Calculated properties

Q: What does optB88-vdW//rev-vdW-DF2 give for H loss from cyclo[CH2CH2CH2CH2CH2CH2]* to the surface, giving cyclo[CH2CH2CH2CH2CH2CH]* + H*, on Si/Ti-terminated Ti5Si3(0001) (remark: the same calculation in rev-vdW-DF2 missed its lab check; the program warned about an electronic state)?
A: The activation barrier from the adsorbed reactant is 0.58 eV and the energy of the transition state relative to the gas-phase reactant is -0.20 eV.

Task: estimate the RPBE//rev-vdW-DF2 result for Pt(CH2CHCH2)2* → Pt(CH2CHCH2)(CH2CHCH)* + H* on Si-terminated PtSi(011) (b < a < c) with 5.7 I nm⁻² preadsorbed (cell cross-section 1.58 nm^2) (remark: only an estimate, as no saddle converged).
Answer: energy of the transition state relative to the gas-phase reactant 3.62 eV and energy of the transition state less that on the clean surface, both relative to the gas 5.09 eV

Task: estimate the PBE0-D3(BJ) on r2SCAN+rVV10 geometries result for the reaction Si-C + CH3OH → Si-OCH3 + H-C of one molecule with one Si-C bond in hydrogenated amorphous SiC with 42 atomic percent hydrogen (simulated as Si40C44H60) (at a representative 1.89 Å Si–C bond, with the attacked Si coordinated by 4 C, and the leaving C by 2 H and 2 Si at 105°, 107° and 115° to that bond) (remark: the glass is a bond-switching model).
Answer: calculated gap of the cell at Γ (before the molecule comes) 4.32 eV, calculated gap of the cell at Γ (with the molecule beside it, before it reacts) 4.32 eV and calculated gap of the cell at Γ (in the product) 4.11 eV

Q: What does r2SCAN+rVV10 with HSE06 band edges give for a F-on-Sb substitution (F_Sb) in ordered Ga0.5Al0.5Sb (P-4m2) (ordered alloy, at the chemical-potential limit that minimizes the defect formation energy, μ_F = -5.2 eV and μ_Sb = -0.41 eV referenced to the elements) (remark: not checked against measurements)?
A: The formation energy with Fermi level at valence band top (charge +2) is 2.43 eV, the formation energy with Fermi level at valence band top (charge +1) is 2.76 eV, the formation energy with Fermi level at valence band top (charge 0) is 2.94 eV and the formation energy with Fermi level at valence band top (charge -2) is 4.37 eV.

Q: What does r2SCAN meta-GGA give for Ge on Si's site next to Ge on Si's site in β-Si3N4 (P63/m) (charge -2, atom: N with 1 Si at 1.68 Å and 2 Ge at 1.78 to 1.97 Å, 1.8 Å from the defect)?
A: The Bader charge of N (ground state) is -1.87 e and the change in the Bader charge of N (from the perfect crystal) is 0.46 e.

Task: estimate the LAK on r2SCAN geometries result for a Ga atom (bonded to 4 O; 2.71 Å from the defect) at an O vacancy holding one H (charge -1; as H on metal; the missing O was bonded to 3 In and 1 Ga; nearest metals In at 1.6 Å, Ga at 1.7 Å, In at 2.4 Å, In at 2.4 Å and Ga at 3.6 Å) in amorphous In-Ga-O with In:Ga = 1:1 (remark: such values missed their lab check; a learned potential made the glass; metals trap two of the electrons, and in HSE06 such forms are almost never as stable as charge +1).
Answer: quadrupole coupling C_Q of ⁷¹Ga 16.7 MHz

Q: What does HSE06 on r2SCAN geometries give for a Zn atom (bonded to 4 O; 3.40 Å from the defect) at an O vacancy (charge +2; the missing O was bonded to 2 In and 2 Zn; nearest metals Zn at 2.3 Å, In at 2.3 Å, In at 2.3 Å, Zn at 2.8 Å and Zn at 3.2 Å) in amorphous indium gallium zinc oxide with an atomic ratio of In:Ga:Zn = 1:1:2 (remark: such values missed their lab check; a learned potential made the glass)?
A: The quadrupole coupling C_Q of ⁶⁷Zn is 28.8 MHz.

Q: What does r2SCAN+rVV10 give for (Sr, Ta)-codoped t-Hf0.5Zr0.5O2 (P42/nmc) with dopants on 6.25% and 12.5% of cation sites, respectively (0 GPa, Hf13Zr13Ta4Sr2O64 quasirandom supercell, single configuration) (remark: this method missed its lab check; the tetragonal cell is distorted, and is tetragonal only on average)?
A: The mean static permittivity (at fixed strain) is 29.5, the lowest principal static permittivity (at fixed strain) is 26.0, the middle principal static permittivity (at fixed strain) is 30.2 and the highest principal static permittivity (at fixed strain) is 32.4.

Q: What does r2SCAN+rVV10 give for a wurtzite Al0.67Sc0.33N(0001) film sandwiched between two Mo(110) electrodes under short-circuit boundary conditions (8 cation planes thick, ordered alloy with zigzag chains of the rarer cation, bcc Mo strained to fit the film, abrupt single-domain model, with Ta in place of the metal of the electrode's first plane at its top interface, polarized toward the top interface, at the interface that the polarization points away from) (remark: not checked against measurements)?
A: The areal density of contacts from the film's Sc to the electrode's Mo is 15.7 per nm², the shortest length of contacts from the film's Sc to the electrode's Mo is 2.74 Å and the mean length of contacts from the film's Sc to the electrode's Mo is 3.28 Å.

Q: What does RPBE//r2SCAN+rVV10 give for the reaction Hf(tfac)2* + F* + Htfac(g) → Hf(tfac)3* + HF(g) (tfac = trifluoroacetylacetonate) at a top Hf atom (originally bonded to 6 F; already out on the surface, 6.3 Å from its lattice site) on HfO2(-111) (monoclinic, fluorinated surface, 18.3 F/nm²) (on a reconstructed surface, cell area 1.31 nm²) (remark: not checked against measurements; a state may be metastable; crowded by its periodic images; the surface has many rebuilt forms, and lower ones may exist; the surface is metastable, as it has a lower form)?
A: The reaction energy of the ligand's uptake is 1.75 eV.

Q: What does HSE06 hybrid DFT give for the Hf–La complex (Hf_Al–La_Al) in α-aluminum oxide (charge +2, spin 1/2, about C1 symmetry, nucleus: O with 4 Al at 1.85 to 1.97 Å, 2.58 Å from the atom with the most spin)?
A: The net p spin on the atom (in its PAW sphere) is 0.023 electrons.

Q: What does r2SCAN+rVV10 on rev-vdW-DF2 geometries give for an ordered monolayer of the amine C18H39N (R-NH2 → RNH2*, R = octadecyl) on uncoated wurtzite-phase ZnO (10-10) (remark: this kind of calculation missed its lab check)?
A: The packing density with the lowest energy per molecule (out of 2.98, 3.98 and 4.47) is 2.98 molecules/nm².

Q: What does HSE06 hybrid DFT give for the As–Sn complex (As_Ga–Sn_Ga) in zinc-blende gallium arsenide (F-43m) (charge 0, spin 1/2, about Cs symmetry, nucleus: As with 3 Ga at 2.43 to 2.45 Å and 1 As at 2.51 Å, 2.51 Å from the atom with the most spin, mean of 2 alike)?
A: The quadrupole coupling eQVzz/h of ⁷⁵As is 48.0 MHz, the field-gradient asymmetry η is 0.15, the net spin on the atom (in its Voronoi cell) is 0.104 electrons, the net s spin on the atom (in its PAW sphere) is 0.005 electrons, the net p spin on the atom (in its PAW sphere) is 0.047 electrons and the net d spin on the atom (in its PAW sphere) is 0.001 electrons.

Q: What does r2SCAN meta-GGA give for vacancy-assisted Ga migration in Ti2CN (I4_1/amd) (ordered alloy, substitutional on the Ti site, paired with a Ti vacancy) (remark: not checked against measurements; activation energies built on it missed their lab check)?
A: The migration barrier (in all three dimensions) is 4.10 eV and the top of the highest hop in which the guest moves (above the lowest guest-vacancy pair) is 1.35 eV.

Q: What does r2SCAN meta-GGA give for interstitial Os in TaN (P-6m2) (remark: not checked against measurements)?
A: The solution energy (against bulk Os) is 13.13 eV.

Q: What does r2SCAN + one-dimensional multiphonon theory with HSE06 coupling give for an O interstitial (O_i) in B1 magnesium oxide (net spin moment: 0 μB for charge 0, 1 μB for charge -1) (remark: one charge is never the lowest (negative U); other routes probably dominate; such values missed their lab check badly, and real capture can be far faster)?
A: The direct multiphonon capture cross-section at 300 K (hole capture at charge -1) is 6.8e-18 cm².

Q: What does rev-vdW-DF2 give for SiOC(CH3)(CHC(CH3)(O)) adsorbed on Sc/Si-terminated ScSi(010) (axes c < a < b)?
A: The O-Si bond length within the adsorbate is 1.83 Å.

Task: estimate the optB88-vdW on rev-vdW-DF2 geometries result for an ordered monolayer of the carboxylic acid C8H8O2 (R-COOH → RCOO* + ½ H2, R = benzyl) on unmodified copper (111) (packing density 3.64 molecules/nm², 1 per supercell) (remark: this kind of calculation missed its lab check; such changes were mostly too negative; noisy by about 0.05 eV).
Answer: change in work function on coating -0.61 eV

Q: What does r2SCAN meta-GGA give for a Zn atom (bonded to 4 O; 3.41 Å from the defect) at an O vacancy holding two H (charge 0; as two H on metals; the missing O was bonded to 4 In; nearest metals In at 2.1 Å, In at 2.2 Å, In at 2.3 Å, In at 2.4 Å and Ga at 3.2 Å) in amorphous indium gallium zinc oxide with an atomic ratio of In:Ga:Zn = 4:1:1 (remark: not checked against measurements; a learned potential made the glass; with the core hole its sign may differ)?
A: The initial-state Zn 1s binding-energy shift (relative to its element's mean in the defect-free film) is -0.38 eV and the initial-state Zn 1s binding-energy shift (relative to the same atom without the defect) is -0.07 eV.

Q: What does r2SCAN+rVV10//rev-vdW-DF2 give for the reaction SiH2I2* → SiHI2* + H* on Si-terminated C54-TiSi2(111) precovered with 3.7 N(CH3)2 per nm² (1.36 nm² cell) (remark: not checked against measurements; it may split as it lands; the layer rearranges into a higher form than its reference, and a lower one may exist)?
A: The reaction energy (each species adsorbed separately) is -0.46 eV.

Task: estimate the LC-ωPBE-D3(BJ)/SMD//B3LYP-D4 result for the aqueous oxidation of the Si-B bond of SiH2(OH)-BH3⁻ (a cluster model of boron-doped silicon) by H2O2 (3 extra explicit H2O, [etchant] = 1 M, multistep oxidation, not the lowest path found) (remark: this method missed its lab check).
Answer: Gibbs energy barrier at 25 °C (largest rise from the reactants or any minimum reached first) 171.1 kJ/mol

Task: estimate the DD-RSH-CAM result for Al on Mg's site in MgZn7Se8 (F-43m) (an ordered alloy) (remark: this method missed its lab check).
Answer: highest stable charge 1 e and lowest stable charge 0.00 e

Q: What does PBEsol ΔSCF on HSE06 geometries give for a Ga atom (bonded to 3 N at 1.90 to 1.96 Å and 1 F at 1.99 Å; bonded to the added F; 0.9 Å into the Al0.25Ga0.75N from the interface at the metal face (0001) of Al0.25Ga0.75N) at a Ga dangling bond (backed by three N) with added F (charge 0; 0.2 Å into the Al0.25Ga0.75N from the interface at the metal face (0001) of Al0.25Ga0.75N) in a stack of SiO2/Al0.25Ga0.75N (polar faces) (remark: atoms' shifts narrowly missed their lab check; one small model of the interface)?
A: The core-level Ga 2p binding-energy shift (relative to the mean line inside the Al0.25Ga0.75N without the defect) is 0.60 eV, the initial-state part of the Ga 2p shift (relative to the mean line inside the Al0.25Ga0.75N without the defect) is 0.30 eV and the final-state (screening) part of the Ga 2p shift (relative to the mean line inside the Al0.25Ga0.75N without the defect) is 0.30 eV.

Task: estimate the PBE0-D3(BJ)//ωB97X-D3(BJ) result for the gas-phase ligand exchange MoH2(EtCp)2 + Al(CH3)3 → MoH(EtCp)2(CH3) + AlH(CH3)2 (remark: not checked against measurements).
Answer: reaction enthalpy at 298 K 85.4 kJ/mol